Calculated properties

MgCd2Se3 (P63mc, no. 186)
functional: rSCAN
remark: doubtful: it includes the strain energy of another functional's geometry
energy per atom referenced to the P3m1-ordered phase with 33% unlike pairs: 0.134 meV/atom

elemental iron (I4/mmm, no. 139), +1.6% uniaxial strain along [100]
functional: LDA
magnetic moment: 0.00 μB per atom
experiment: Fe (bct, I4/mmm): saturation moment per atom = 2.2 μB (40 K, 0.8 nm film on MgO(001), Au capped, polarised neutron reflection)

Co5Pd3 (Pm, no. 6), -0.5% biaxial strain in the (100) plane
functional: SevenNet-l3i5 (machine-learned potential)
average volume per atom: 12.8 Å^3/atom

TaW3S8 (Pmm2), +2% biaxial strain in the (010) plane, other dimensions held
functional: r2SCAN+D3(BJ)
DOS within ~0.4 eV of EF: 0.193 states/eV per atom
strain energy per atom: 12.88 meV/atom
⟨σ∥⟩ (tension positive): 5.606 GPa

ZnSiN2 (R3m)
functional: PBE
conduction-band effective mass: 0.20 mₑ

Al2TeSe (R3m)
functional: HSE06@PBE
calculated direct band gap: 1.949 eV

Cd2ZnTe3 (Imm2, no. 44), -3% biaxial strain in the (010) plane, other dimensions held
functional: PET-MAD-S 1.6 (machine-learned potential)
remark: without LO-TO splitting
ω_max(Γ): 192 cm^-1

Co2PdNi2 (R-3m, no. 166), at 5 GPa
functional: PBEsol
DOS within ~0.2 eV of EF: 1.185 states/eV per atom
spin polarization near the Fermi level: -72.47 %
largest local magnetic moment (spin contribution): 1.838 Bohr magnetons

NbMoAl10 (R-3)
functional: TPSS
remark: doubtful: it includes the strain energy of another functional's geometry
E_f: -0.25 eV atom⁻¹

SnSi6C7 (R3m, no. 160), -2% biaxial strain in the (0001) plane
functional: PET-OMat-S (machine-learned potential)
strain energy per atom: 14.02 meV/atom
⟨σ∥⟩ (tension positive): -10.50 GPa

PdCo2IrGe2 (P-6m2)
functional: LDA
DOS within ~0.2 eV of EF: 1.050 states/eV per atom
spin polarization near the Fermi level: -40.10 %
largest local magnetic moment (spin contribution): 0.853 Bohr magnetons

WMoGe2Si2 (Amm2, no. 38), +0.5% biaxial strain in the (001) plane
functional: PET-MAD-S 1.6 (machine-learned potential)
average volume per atom: 14.3 Å^3/atom